gas-phase dissociation SiH2(NsBu2) → SiH2 + NsBu2 by B2GP-PLYP-D3(BJ)//ωB97X-D3(BJ) (remark: not checked against measurements) => D_0 2.96 eV
IrAl (Pm-3m), freestanding 0.64 nm (110) film, 3 atomic planes, ordered array of 7.9 H adatoms per nm² on the upper surface, at 300 K, current flow in the [1-10] direction by PBEsol + non-self-consistent spin-orbit coupling on rescaled r2SCAN geometries (remark: not checked against measurements) => Sharvin conductance per unit width 4.22 G₀/nm, ballistic electrical conductance divided by cross-section area 0.516 ×10¹⁵ S/m², area-normalized ballistic conductance relative to bulk 1.68, fraction of bulk conductivity at the same constant scattering time 1.21, ballistic conductance ratio G/G_clean (same crystallographic direction) 0.825
a-InGaZnO4 obtained at a quenching rate of 270 K ps⁻¹, O atom (bonded to 1 In, 1 Ga and 2 Zn; to 1 Ga and 2 Zn without the defect; 2.69 Å from the defect) at interstitial H (charge -1; as H on metal; nearest metals Zn at 1.6 Å, In at 1.9 Å, Zn at 2.9 Å, In at 3.1 Å and Ga at 3.2 Å) by LAK on r2SCAN geometries (remark: such values missed their lab check; a learned potential made the glass; usually not the lowest form at this charge) => ¹⁷O QCC (C_Q) -4.10 MHz
corundum (Al2O3), complex formed by an oxygen vacancy and a hydrogen interstitial (V_{O}–H_{i}), charge 0, spin 1/2, about C1 symmetry, nucleus: Al with 5 O at 1.85 to 2.07 Å, 2.72 Å from the atom with the most spin by HSE06 (remark: this charge is never the stable one; the isotropic part lacks core polarization) => isotropic component of the aluminum-27 hyperfine interaction 323 MHz, axial part b of the aluminum-27 hyperfine interaction (A∥ = A_iso + 2b) 17.1 MHz
oxygen vacancy in amorphous In–Ga–O (In:Ga = 2:1), independent structural model 4 with 180 atoms by r²SCAN (remark: a learned potential made the glass; not checked against measurements) => ⟨E⟩ over all locally relaxed O sites minus E of the most stable configuration found, charge state +2 1.67 eV, spread (standard deviation) of the site energies over all O sites in charge state +2, each locally relaxed 0.63 eV
gaseous BMe(OEt)⁺, singlet, cation of: ethoxo(methyl)boron by ωB97X-D3(BJ) => zero-point energy EZP 3.028 eV
rupture of the Si–N linkage upon H2F3⁻ attack on Si(NHSiH3)2F–NHSiH3 (a molecular model of silicon nitride) in aqueous media, explicit solvation by 3 further H2O, 1 mol dm⁻³ etchant, by an associative mechanism by r2SCAN-D4/SMD//B3LYP-D4 (remark: this method missed its lab check) => TS3 free energy vs. free reactants (Si-N bond rupture, 25 °C) 6.4 kJ/mol, ΔGPC relative to isolated reactants (T = 25 °C) -63.8 kJ/mol
Ru(0001), with a quarter layer of O in hcp hollows (2×2), C atom (bonded to 3 H and C; one of 2 alike) of intact adsorbed Ru(EtCp)2, coverage 0.99 per nm² by RPBE ΔSCF on r2SCAN+rVV10 geometries (remark: its lab check passed, but had no case like this; the hole is probably overscreened in this small cell) => Fermi-referenced C 1s XPS binding energy calibrated to a single measured peak 284.95 eV
amorphous TiO2 surface with an OH density of 4.1 nm⁻², reaction O-[C6H11]* + Hf(NMe2)4 → O-Hf(NMe2)3* + [C6H11]NMe2 (Hf(NMe2)4 = tetrakis(dimethylamido)hafnium) at a full inhibitor layer of 3-hexyne (bound by hexyne + H* → C6H11*; 2.7 per nm²), less one molecule per cell,, 1.46 nm² supercell by r2SCAN+rVV10 (remark: not checked against measurements; one patch of a glass that a learned potential made) => ETS relative to the separated reactants -0.41 eV, ETS − EIS, with the adsorbed state as initial state (IS) 0.48 eV, ΔE, separated reactants → adsorbed products -2.18 eV, reaction energy from the separated reactants to the separated products -1.50 eV
the gas-phase reaction Rh(EtCp)(C2H4)2 + H2 → RhH(C2H4)2 + EtCpH by ωB97M(2)//PBE0-D3(BJ) (remark: not checked against measurements; the saddle lies below the separated products; oxidative addition wasn't searched) => enthalpy of activation at 298 K (one step, relative to separated reactants) 186.4 kJ/mol
Si2Cl6/monolayer MoS2, freestanding, non-dissociative adsorption, θ = 0.72 nm⁻² by ωB97M-V//r2SCAN+rVV10 (remark: not checked against measurements) => adsorption energy (negative if bound) -0.62 eV
(3-dimethylaminopropyl)dimethylindium adsorbed on bare β-Ga2O3(010), coverage 0.73 per nm², intact by r2SCAN+rVV10 (remark: not checked against measurements; partly dissociated, with a bond stretched by over 18%; the surface is metastable, as it has a lower form; at best metastable, as a reacted form is lower in r2SCAN+rVV10) => adsorption energy (negative if bound) -3.32 eV